Computed values

a collision-limit estimate on PBE0-D3(BJ) run on gas-phase reaction Ga(EtCp)3 → Ga(EtCp)2 + EtCp (remark: not checked against measurements) finished: log₁₀ of the upper-bound high-pressure-limit rate coefficient in s⁻¹ at 200 °C = -5.9, log₁₀ of the upper-bound high-pressure-limit rate coefficient in s⁻¹ at 300 °C = -1.0, log₁₀ of the upper-bound high-pressure-limit rate coefficient in s⁻¹ at 400 °C = 2.4
optB88-vdW//rev-vdW-DF2 run on H2 adsorbed on (110)-oriented Mo precovered with ethylbenzene at 2.3 × 10¹⁴ molecules/cm², 1.75 nm² cell, PhEt: ethylbenzene (remark: the same calculation in rev-vdW-DF2 missed its lab check on clean surfaces; it may split as it lands; the clean surface's cell may differ in width) finished: shift in adsorption energy vs. the clean surface (positive if weaker) = -0.03 eV
r2SCAN ΔSCF on r2SCAN+rVV10 geometries run on bare Ru(0001), surface Ru atom (bonded to 9 Ru, and to 2 C of the adsorbate; 0.1 Å above the adsorbate-free surface's top heavy atom) beside intact adsorbed RuCpEt(CO)2, coverage 0.99 per nm² (remark: its lab check passed, but had no case like this; at best metastable, as a reacted form is lower) finished: Ru 3d5/2 core-electron binding energy (CEBE) from E_F on a scale anchored to one measured line = 279.64 eV, Ru 3d5/2 CLS relative to the substrate component = -0.35 eV, initial-state contribution to the Ru 3d5/2 core-level shift relative to the substrate peak = -0.28 eV, screening component of the substrate-referenced ruthenium 3d5/2 binding-energy shift = -0.07 eV
HSE06-D3(BJ)//r2SCAN+rVV10 run on β-phase Si3N4 (0001) surface functionalized with OH at 6.0 groups/nm² and NH at 6.0 groups/nm², etch step (*N)2(*NH)SiF + HF(g) → (*N)(*NH)SiF2 + *NH (HF breaking the Si-N back bond (to *N)), periodic slab with a lateral area of 1.50 nm² (remark: r2SCAN+rVV10 missed its lab check on barriers; the saddle may be that of another motion; the surface is metastable, as it has a lower form) finished: intrinsic activation barrier (referenced to the adsorbed reactants) = 1.33 eV, ΔE‡ measured from the separated reactants = 0.85 eV, activation energy of the reverse reaction = 0.58 eV
r2SCAN with semicore states run on low-density amorphous structure of InGaZnO4 at 5.24 grams per cubic centimetre, Zn atom (bonded to 4 O at 1.88 to 2.43 Å), quenched, defect-free, sample ID 3 (remark: such values missed their lab check; a learned potential made the glass) finished: ⁶⁷Zn quadrupolar coupling constant C_Q = 43.4 MHz
r2SCAN+rVV10 run on one W atom on free-standing monolayer 1H-WSe2 with a vacancy of one W and three of its Se neighbours (cut from the upper face), adsorption from the upper side, relaxed (remark: this method missed its lab check) finished: vertical displacement from the sheet midplane, upward positive = 0.19 Å
HSE06 ΔSCF on r2SCAN geometries run on amorphous oxide with a metal composition of In:Ga:Zn = 1:1:2, O atom (neighbours Ga at 1.88 Å (which has 4 O), Zn at 1.96 Å (4 O), In at 2.16 Å (4 O), Zn at 2.28 Å (4 O); 2.61 Å from the defect) at an O vacancy holding one H (charge +1; as H on metal; the missing O was bonded to 1 In, 1 Ga and 1 Zn; nearest metals Ga at 1.6 Å, In at 2.1 Å, Zn at 2.4 Å, Zn at 3.2 Å and Zn at 3.3 Å) (remark: not checked against measurements; a learned potential made the glass; without the cell's charged background, about 0.2 eV higher per unit of positive charge) finished: O 1s core-level binding energy shift relative to the O average in the defect-free film = 0.81 eV
HSE06 hybrid DFT run on O on Se's site beside a vacancy of Se across the layer in free-standing monolayer 2H-MoSe2 finished: stable charge state at midgap Fermi level = 0.00 e, stable charge state, max. = 0.00 e, lower end of the range of stable charges = -1 e
HSE06 on r2SCAN geometries run on InGaZnO4:Zr (R3m, 25% substitution on the In site, [Zr] = 3.1×10²¹ cm⁻³), periodically doped crystal, Ga and Zn segregated by layer, neutral dopants, cell held at the pristine r2SCAN size and shape, no spin-orbit interaction (remark: this method missed its lab check) finished: BM shift (undoped host, RBA, same electron density n) = 2.012 eV, rigid-band conductivity effective mass of the pure host at the same free-electron density = 0.637 mₑ, unscreened ħω_p (undoped host, rigid bands, same electron concentration) = 2.58 eV
r2SCAN-D4//ωB97X-D3(BJ) run on the gas-phase dissociative electron attachment e⁻ + SiI(OMe)3 → SiI(OMe)2⁻ + OCH3 (remark: not checked against measurements) finished: thermochemical threshold at 0 K = 2.59 eV
PBEsol (partly with r2SCAN force constants) + T-matrix and Boltzmann transport run on cubic diamond (carbon), aluminum interstitial defect, defect charge -1, concentration 1e20 cm⁻³, carrier-phonon scattering not included (remark: the same calculation in r2SCAN missed its lab check on dopants that give free carriers; from a small supercell, whose images affect the defect strongly) finished: mean phonon-defect scattering rate τ⁻¹ at 4 THz from the force-constant perturbation V_K alone = 0.87 ns⁻¹, mean phonon-defect scattering rate τ⁻¹ at 6 THz from the force-constant perturbation V_K alone = 5.1 ns⁻¹, mean phonon-defect scattering rate τ⁻¹ at 8 THz from the force-constant perturbation V_K alone = 20 ns⁻¹, mean phonon-defect scattering rate τ⁻¹ at 12 THz from the force-constant perturbation V_K alone = 150 ns⁻¹, mean phonon-defect scattering rate τ⁻¹ at 16 THz from the force-constant perturbation V_K alone = 230 ns⁻¹, mean phonon-defect scattering rate τ⁻¹ at 24 THz from the force-constant perturbation V_K alone = 230 ns⁻¹
B2GP-PLYP-D3(BJ)//ωB97X-D3(BJ) run on the gas-phase ion-pair formation e⁻ + GaH2Et → GaHEt⁺ + H⁻ + e⁻ (remark: not checked against measurements) finished: thermochemical threshold at 0 K = 9.10 eV